Calculated properties

Formula  Space group  System  Functional  Remark  Result
Ga2CaAs2  P63/mmc, hexagonal  -  r²SCAN + spin-orbit coupling  The undoped crystal's own electrons and holes change the coefficient by 10 μV/K or more up to 10¹⁸ per cm³ at 600 K and up to 10¹⁹ at 900 K, and the second set's often at heavier doping and lower temperature too. Those values hang on the gap, and on giving electrons and holes the same relaxation time. r2SCAN usually makes a gap too narrow. HSE06 gives these bands a gap of 0.47 eV  S_undoped(300 K) with DOS scattering 381 uV/K; S_undoped(600 K) with DOS scattering 206 uV/K; S_undoped(900 K) with DOS scattering 152 uV/K
Ba3YPtRuO9  C2/m  at 300 K  r2SCAN meta-GGA  -  cubic anharmonic force as a percentage of the harmonic force at classical thermal displacements 16; 100 × τ_4ph⁻¹/τ_total⁻¹ for heat-carrying modes 11; tunnelling contribution as a percentage of thermal conductivity 21
AlOF (aluminum oxyfluoride)  Pnma, orthorhombic  -  r2SCAN meta-GGA  -  heat capacity per unit mass at constant volume and 298 K 0.823 J/(g K)
Ca2P2Se6  R-3, rhombohedral  -  r²SCAN+rVV10  without LO-TO splitting  highest Γ-point phonon frequency 488 cm-1
VCsP2S7  C2, monoclinic  -  r2SCAN meta-GGA  -  mean on-site force constant Φ_ii of Cs 20 N/m; mean on-site force constant Φ_ii of V 154 N/m; mean on-site force constant Φ_ii of P 362 N/m; mean on-site force constant Φ_ii of S 155 N/m
Zn7P10  Fdd2  -  r²SCAN + spin-orbit coupling  -  intrinsic conductivity per unit relaxation time (σ/τ) at T = 900 K 0.00027 ×10¹⁸ per Ω m s
Y2AlSi2  Immm  -  r2SCAN meta-GGA  -  superconducting gap Δ 0.052 meV; λ_L 58 nm; coherence length ξ 1500 nm; Sommerfeld constant γ including the electron-phonon factor (1 + λ) 7.8 mJ/(K² mol of formula units); DOS at E_F summed over both spin channels 0.48 per eV per atom; plasma frequency 4.0 eV
Ti7O13  P-1  -  r²SCAN+U  -  magnetic moment per atom 0.05 Bohr magnetons per atom
Ag2FeSnSe4  Pmn21  -  r²SCAN+rVV10  -  one-dimensional r.m.s. amplitude of vibration of silver atoms at 298 K 0.194 Å; one-dimensional r.m.s. amplitude of vibration of iron atoms at 298 K 0.136 Å; one-dimensional r.m.s. amplitude of vibration of tin atoms at 298 K 0.126 Å; one-dimensional r.m.s. amplitude of vibration of selenium atoms at 298 K 0.141 Å
Al2BaAs2  P21/c, monoclinic  -  HSE06 + spin-orbit coupling  -  intrinsic Seebeck coefficient at 900 K -170 uV/K
Mg2GeSiN4  Pmn21, orthorhombic  -  r2SCAN meta-GGA  -  pressure coefficient of the highest-frequency mode 4.9 cm-1/GPa; mode Grüneisen parameter of the highest-frequency phonon 0.98; minimum mode Grüneisen parameter γ_min (ω ≥ 50 cm-1) -0.5; B_0 174 GPa
ErNbO4  C2/c  holes  HSE06 hybrid DFT  -  maximum power factor divided by relaxation time at room temperature with a Seebeck coefficient magnitude of at least 100 μV/K 9.2 ×10¹⁰ W/(m K² s)